First-principles data

| Compound | Case | Functional | Remark | Result |
|---|---|---|---|---|
| He + Ir system (two neutral atoms in free space) | vs. E_cm, classical scattering on the repulsive part of V(r), lowest state found | scalar-relativistic Hartree-Fock | not checked against measurements | cross section for momentum transfer at an energy of 100 eV 1.69 Å²; cross section for momentum transfer at an energy of 300 eV 0.910 Å²; cross section for momentum transfer at an energy of 1000 eV 0.398 Å²; cross section for momentum transfer at an energy of 3000 eV 0.160 Å² |
| F + Rb system (two neutral atoms in free space) | vs. E_cm, classical scattering on the repulsive part of V(r), lowest state found | scalar-relativistic LDA | not checked against measurements | cross section for momentum transfer at an energy of 100 eV 2.72 Å²; cross section for momentum transfer at an energy of 300 eV 1.65 Å²; cross section for momentum transfer at an energy of 1000 eV 0.807 Å²; cross section for momentum transfer at an energy of 3000 eV 0.362 Å² |
| H + Sr system (two neutral atoms in free space) | vs. E_cm, classical scattering on the repulsive part of V(r), lowest state found | scalar-relativistic PBE0 | not checked against measurements | cross section for momentum transfer at an energy of 100 eV 1.12 Å²; cross section for momentum transfer at an energy of 300 eV 0.479 Å²; cross section for momentum transfer at an energy of 1000 eV 0.156 Å²; cross section for momentum transfer at an energy of 3000 eV 0.0493 Å² |
| Ti + Pt system (two neutral atoms in free space) | vs. E_cm, classical scattering on the repulsive part of V(r), lowest state found | scalar-relativistic LDA | not checked against measurements | cross section for momentum transfer at an energy of 100 eV 4.05 Å²; cross section for momentum transfer at an energy of 300 eV 2.67 Å²; cross section for momentum transfer at an energy of 1000 eV 1.54 Å²; cross section for momentum transfer at an energy of 3000 eV 0.831 Å² |
| Al + Ar system (two neutral atoms in free space) | vs. E_cm, classical scattering on the repulsive part of V(r), lowest state found | scalar-relativistic CCSD(T) | not checked against measurements | cross section for momentum transfer at an energy of 100 eV 3.28 Å²; cross section for momentum transfer at an energy of 300 eV 1.67 Å²; cross section for momentum transfer at an energy of 1000 eV 0.737 Å² |
| P + Pb system (two neutral atoms in free space) | vs. E_cm, classical scattering on the repulsive part of V(r), lowest state found | scalar-relativistic r2SCAN | not checked against measurements | cross section for momentum transfer at an energy of 100 eV 4.35 Å²; cross section for momentum transfer at an energy of 300 eV 2.68 Å²; cross section for momentum transfer at an energy of 1000 eV 1.44 Å²; cross section for momentum transfer at an energy of 3000 eV 0.726 Å² |
| Ne + Ir system (two neutral atoms in free space) | vs. E_cm, classical scattering on the repulsive part of V(r), lowest state found | scalar-relativistic r2SCAN | not checked against measurements | cross section for momentum transfer at an energy of 100 eV 3.37 Å²; cross section for momentum transfer at an energy of 300 eV 2.05 Å²; cross section for momentum transfer at an energy of 1000 eV 1.07 Å²; cross section for momentum transfer at an energy of 3000 eV 0.532 Å² |
| an isolated pair of neutral Ag and Au atoms | lowest electronic state found, classical scattering by the repulsive part of the potential, by centre-of-mass energy | scalar-relativistic PBE0 | not checked against measurements | cross section for momentum transfer at an energy of 100 eV 5.60 Å²; cross section for momentum transfer at an energy of 300 eV 3.66 Å²; cross section for momentum transfer at an energy of 1000 eV 2.11 Å²; cross section for momentum transfer at an energy of 3000 eV 1.19 Å² |
| B + Sc system (two neutral atoms in free space) | vs. E_cm, classical scattering on the repulsive part of V(r), lowest state found | scalar-relativistic LDA | not checked against measurements | cross section for momentum transfer at an energy of 100 eV 1.85 Å²; cross section for momentum transfer at an energy of 300 eV 1.01 Å²; cross section for momentum transfer at an energy of 1000 eV 0.412 Å²; cross section for momentum transfer at an energy of 3000 eV 0.159 Å² |
| In + Pt system (two neutral atoms in free space) | vs. E_cm, classical scattering on the repulsive part of V(r), lowest state found | scalar-relativistic CCSD(T) | not checked against measurements | cross section for momentum transfer at an energy of 100 eV 5.64 Å²; cross section for momentum transfer at an energy of 300 eV 3.72 Å² |
| Te + Au system (two neutral atoms in free space) | vs. E_cm, classical scattering on the repulsive part of V(r), lowest state found | scalar-relativistic LDA | not checked against measurements | cross section for momentum transfer at an energy of 100 eV 5.70 Å²; cross section for momentum transfer at an energy of 300 eV 3.84 Å²; cross section for momentum transfer at an energy of 1000 eV 2.24 Å²; cross section for momentum transfer at an energy of 3000 eV 1.26 Å² |
| Mg + Ag system (two neutral atoms in free space) | vs. E_cm, classical scattering on the repulsive part of V(r), lowest state found | scalar-relativistic ωB97M-V | not checked against measurements | cross section for momentum transfer at an energy of 100 eV 3.64 Å²; cross section for momentum transfer at an energy of 300 eV 2.18 Å²; cross section for momentum transfer at an energy of 1000 eV 1.07 Å²; cross section for momentum transfer at an energy of 3000 eV 0.510 Å² |